Simulation summary

Q: What does transition-state theory on r2SCAN+rVV10 give for a single Mo atom adsorbed on the Au(111) surface at a biaxial tensile strain of 3% (remark: not checked against measurements; the adatom is metastable, as it's lower once it enters or rearranges the surface; a lower route may have been missed; functionals disagree on its spin; the prefactor is assumed, and may be tenfold off)?
A: The rate per path of exchange with a surface atom (25 °C) is 9.8e+06 s⁻¹, the rate per path of exchange with a surface atom (100 °C) is 1.2e+08 s⁻¹, the rate per path of exchange with a surface atom (250 °C) is 2e+09 s⁻¹ and the rate per path of exchange with a surface atom (400 °C) is 9.7e+09 s⁻¹.